First-principles data

[HLE17] Ca2TiO4 (I4/mmm, #139): photon energy at which the absorption coefficient reaches 10 μm⁻¹ = 3.228 eV, power reflection coefficient at 589 nm = 16.09 %, 589 nm refractive index = 2.339, absorption index k at 589 nm = 0.000, 193 nm refractive index = 2.162, absorption index k at 193 nm = 0.689
[PET-OMAD-S (machine-learned potential)] RhAl (P213): arithmetic mean of the Voigt and Reuss shear moduli = 61.22 GPa, polycrystalline Young's modulus (Hill) = 164.8 GPa, elastic modulus C11 = 269.6 GPa, elastic modulus C12 = 132.0 GPa, elastic modulus C44 = 56.62 GPa, Poisson's ratio from the Hill-averaged bulk and shear moduli = 0.346